First-principles data

According to DFT-r2SCAN, Ge5SiTa3 in C2 has a bulk modulus of 169 GPa.